GaN(10-10) (one OH per top Ga, one H per top N) after HF adsorption of 8.1 nm⁻² (periodic surface cell, 0.99 nm² in area) was studied in r2SCAN+rVV10 (remark: a rebuilt layer, which a real surface needn't reach; from a provisional projection), where its mean ICOHP for F-Ga pairs where the added F binds to 1 Ga equals -5.75 eV and its ICOBI bond index of the F–Ga bonds, averaged over added F with Ga coordination number 1 equals 0.50.